| Compound | Theory | Remark | Thermochemical threshold energy at 0 K [eV] |
|---|---|---|---|
| dissociative electron attachment to gas-phase Ir(C2H4)(CO) producing Ir(CO)⁻ and C2H4 | ωB97M-V//ωB97X-D3(BJ) | not checked against measurements; unsure, as CCSD(T) disagrees; includes a large, rough spin-orbit shift | 0.78 |
| gas-phase DEA reaction CoBr3 + e⁻ → CoBr2 + Br⁻ | CCSD(T)//ωB97X-D3(BJ) | not checked against measurements; some of this molecule's thresholds have a large triples correction | -1.91 |